Compound  Symmetry  Functional  Remark  Energy of mixing from In2Ga2AlSb5 and In2B2AlSb5 in the C2221 structure [meV/atom]
In4Ga3BAl2Sb10  C2  DFT-LDA  doubtful: it includes the strain energy of another functional's geometry  1.924
Al2 B3 Ga1 In4 Sb10  No. 5  r²SCAN  -  -14.24